Simulation summary

Formula	Symmetry	Functional	Remark	Result
hexagonal Pt2Si3(10-10)/orthorhombic Sb2S3(100)	-	r²SCAN+rVV10 with HSE06 band edges	this method failed a lab check: a barrier's change between two metals on one substrate	n-type Schottky barrier 0.567 eV; p-type Schottky barrier 1.22 eV
orthorhombic HfN2Ti2	Immm	DFT (r2SCAN)	-	energy released on reaction with solid Cu 0.09 eV per Cu atom; weight gain in the first step of copper uptake 49.1 %
Fm-3m CoSi2(110) on P4/nmm PrOBr(001)	-	r²SCAN+rVV10	-	shortest interatomic distance across the interface 3.00 Å; interface dipole (ID) 0.403 eV
P-31m Li2ZrF6(10-11) on P63/mmc MoTe2(0001)	-	r²SCAN+rVV10	-	work of separation 0.187 J m⁻²; shortest interatomic distance across the interface 3.11 Å; interface dipole (ID) -0.0662 eV